Relaxed structures from a DFT study of these cases:
- the reaction C2F3O2* → C2F3O* + O* at a full inhibitor layer of CF3COOH (bound by CF3COOH → C2O2F3* + ½ H2; 5.6 per nm²) on bare TiN(100)
- the reaction C2F3O2* → CF3* + CO2 at a full inhibitor layer of CF3COOH (bound by CF3COOH → C2O2F3* + ½ H2; 5.6 per nm²) on bare TiN(100)

They can include metastable forms and reference structures, such as a clean host or a free molecule. Learned potentials proposed many of the starting structures, and made any amorphous part.

A slab (C19F30N80O18Ti80), relaxed in r2SCAN+rVV10 with the first 80 atoms held:
227
Lattice="13.3585 0 0 0 13.3585 0 0 0 27.5" pbc="T T F"
N 0 0 6
N 6.679 0 6
Ti 4.676 0.668 6
Ti 11.355 0.668 6
N 2.672 1.336 6
N 9.351 1.336 6
Ti 0.668 2.004 6
Ti 7.347 2.004 6
N 5.343 2.672 6
N 12.023 2.672 6
Ti 3.34 3.34 6
Ti 10.019 3.34 6
N 1.336 4.008 6
N 8.015 4.008 6
Ti 6.011 4.676 6
Ti 12.691 4.676 6
N 4.008 5.343 6
N 10.687 5.343 6
Ti 2.004 6.011 6
Ti 8.683 6.011 6
N 0 6.679 6
N 6.679 6.679 6
Ti 4.676 7.347 6
Ti 11.355 7.347 6
N 2.672 8.015 6
N 9.351 8.015 6
Ti 0.668 8.683 6
Ti 7.347 8.683 6
N 5.343 9.351 6
N 12.023 9.351 6
Ti 3.34 10.019 6
Ti 10.019 10.019 6
N 1.336 10.687 6
N 8.015 10.687 6
Ti 6.011 11.355 6
Ti 12.691 11.355 6
N 4.008 12.023 6
N 10.687 12.023 6
Ti 2.004 12.691 6
Ti 8.683 12.691 6
Ti 0 0 8.112
Ti 6.679 0 8.112
N 4.676 0.668 8.112
N 11.355 0.668 8.112
Ti 2.672 1.336 8.112
Ti 9.351 1.336 8.112
N 0.668 2.004 8.112
N 7.347 2.004 8.112
Ti 5.343 2.672 8.112
Ti 12.023 2.672 8.112
N 3.34 3.34 8.112
N 10.019 3.34 8.112
Ti 1.336 4.008 8.112
Ti 8.015 4.008 8.112
N 6.011 4.676 8.112
N 12.691 4.676 8.112
Ti 4.008 5.343 8.112
Ti 10.687 5.343 8.112
N 2.004 6.011 8.112
N 8.683 6.011 8.112
Ti 0 6.679 8.112
Ti 6.679 6.679 8.112
N 4.676 7.347 8.112
N 11.355 7.347 8.112
Ti 2.672 8.015 8.112
Ti 9.351 8.015 8.112
N 0.668 8.683 8.112
N 7.347 8.683 8.112
Ti 5.343 9.351 8.112
Ti 12.023 9.351 8.112
N 3.34 10.019 8.112
N 10.019 10.019 8.112
Ti 1.336 10.687 8.112
Ti 8.015 10.687 8.112
N 6.011 11.355 8.112
N 12.691 11.355 8.112
Ti 4.008 12.023 8.112
Ti 10.687 12.023 8.112
N 2.004 12.691 8.112
N 8.683 12.691 8.112
Ti 4.682 0.68 10.231
Ti 11.358 0.663 10.221
Ti 0.676 2.008 10.227
Ti 7.332 2.007 10.23
N 5.341 2.675 10.241
N 12.024 2.669 10.25
Ti 3.342 3.318 10.224
Ti 10.016 3.34 10.222
Ti 6.029 4.657 10.227
Ti 12.686 4.67 10.218
N 4.009 5.342 10.238
Ti 1.988 6.015 10.214
Ti 8.675 6.007 10.228
N 13.355 6.68 10.246
Ti 4.684 7.362 10.217
Ti 11.36 7.35 10.222
N 2.672 8.016 10.244
Ti 0.664 8.688 10.221
Ti 7.353 8.685 10.226
Ti 3.342 10.023 10.227
Ti 10.014 10.016 10.223
Ti 6.003 11.349 10.23
Ti 12.699 11.356 10.231
Ti 2.002 12.689 10.237
Ti 8.686 12.691 10.221
N 0.002 0.002 10.265
N 2.673 1.329 10.26
N 9.349 1.336 10.251
N 1.337 4.009 10.26
N 8.02 4.002 10.268
N 10.684 5.346 10.254
N 6.679 6.676 10.256
N 9.352 8.01 10.258
N 5.346 9.352 10.258
N 12.021 9.354 10.257
N 1.339 10.687 10.267
N 8.013 10.688 10.257
N 4.007 12.028 10.266
N 10.69 12.019 10.255
N 6.679 13.356 10.26
Ti 4.004 5.341 12.223
N 4.698 0.684 12.306
N 11.337 0.654 12.288
N 0.692 2.021 12.294
N 7.323 1.996 12.313
N 3.324 3.347 12.312
N 10.049 3.345 12.283
N 6.015 4.686 12.326
N 12.669 4.668 12.286
N 2.027 6.02 12.288
N 8.66 5.994 12.297
Ti 13.357 6.681 12.349
N 4.654 7.329 12.289
N 11.375 7.36 12.29
Ti 2.673 8.005 12.34
N 0.647 8.673 12.288
N 7.369 8.691 12.295
N 3.365 10.026 12.299
N 9.996 10.005 12.294
N 5.988 11.342 12.299
N 12.717 11.365 12.303
N 1.981 12.672 12.302
N 8.707 12.696 12.287
Ti 6.68 0.002 12.37
Ti 13.352 0.004 12.383
Ti 2.674 1.343 12.378
Ti 9.361 1.321 12.352
Ti 5.34 2.691 12.435
Ti 12.02 2.678 12.353
Ti 1.337 4.021 12.384
Ti 8.027 3.993 12.399
Ti 10.689 5.347 12.362
Ti 6.671 6.666 12.371
Ti 9.35 8.011 12.369
Ti 5.343 9.339 12.375
Ti 12.018 9.352 12.369
Ti 1.345 10.672 12.392
Ti 8.015 10.686 12.369
Ti 4.008 12.024 12.387
Ti 10.684 12.016 12.364
O 2.547 8.259 14.347
O 13.19 0.389 14.415
O 2.781 0.98 14.37
O 9.239 1.572 14.358
O 12.18 2.4 14.356
O 8.34 3.632 14.41
O 1.166 4.402 14.403
O 10.547 5.673 14.374
O 0.152 6.411 14.362
O 6.526 6.997 14.37
O 9.527 7.682 14.385
O 5.518 9.011 14.412
O 11.883 9.697 14.389
O 1.573 10.288 14.427
O 7.865 11.003 14.387
O 10.874 11.713 14.378
O 3.864 12.368 14.409
O 6.866 13.021 14.371
C 5.11 3.102 14.628
C 3.327 0.011 14.947
C 12.731 1.432 14.938
C 8.804 2.598 14.941
C 0.709 5.443 14.935
C 10.044 6.678 14.933
C 6.057 8.011 14.945
C 2.108 9.276 14.942
C 11.464 10.751 14.929
C 7.364 12.019 14.933
F 3.845 3.415 15.039
F 5.864 4.116 15.132
F 5.47 1.984 15.343
C 11.841 10.945 16.413
F 13.089 11.431 16.414
C 3.266 0.039 16.494
C 12.931 1.622 16.461
C 8.867 2.578 16.489
C 0.883 5.565 16.469
C 10.018 6.652 16.478
C 6.242 8.021 16.481
C 2.309 9.276 16.479
C 7.324 12.003 16.477
F 0.813 2.097 16.637
F 7.472 8.5 16.731
F 2.166 5.372 16.781
F 3.121 10.285 16.803
F 9.38 1.428 16.925
F 12.058 2.497 16.944
F 9.643 3.578 16.911
F 8.86 6.11 16.87
F 0.507 6.77 16.888
F 2.862 8.133 16.874
F 6.375 11.148 16.868
F 2.094 12.855 16.863
F 3.326 1.276 16.963
F 7.652 2.735 17.006
F 11.023 5.922 16.956
F 6.147 6.79 16.972
F 10.105 7.878 16.979
F 8.49 11.588 16.968
F 11.045 11.816 17.019
F 4.253 12.689 17.027
F 7.049 13.205 16.965
F 12.811 0.491 17.137
F 0.146 4.654 17.098
F 5.36 8.796 17.09
F 1.159 9.429 17.124
F 11.825 9.802 17.085
